DFT results

[DFT (LDA)] CaMg6Cu6 (P6/mmm, No. 191), neutral Cu monovacancy, 39-atom cell: density of states within about 0.4 eV of the Fermi level = 0.392 states/eV per atom
[SevenNet-l3i5 (machine-learned potential)] BeGaSiN3 (Cc, No. 9): shear modulus (Hill average) = 132.2 GPa, Young's modulus (Hill average) = 326.6 GPa, highest zone-centre vibration of the computed cell = 846.2 cm⁻¹, Poisson's ratio (Hill average) = 0.235, longitudinal speed of sound in a polycrystal = 9.381 km/s, transverse speed of sound in a polycrystal = 5.520 km/s